First-principles data

Calculations on AcAgBi$_{2}$ [P4/nmm] with r²SCAN+rVV10, from the Fermi surface yield a mean intraband plasma frequency of 4.63 eV.

Calculations on HfCuAl$_{2}$ [P4/mmm] with phonons alone in r²SCAN, at 300 K yield a mean free path of conduction electrons at 300 K with the r2SCAN meta-GGA of 13.3 nm.

With r2SCAN meta-GGA, we obtain for Ba$_{2}$TiPoO$_{6}$ [Fm$\bar{3}$m] a volume per atom of 14.8 Å³ per atom.

Calculations on Sb$_{2}$TeI [R$\bar{3}$m] with rev-vdW-DF2 yield an E$_{form}$ of -0.16 eV/atom.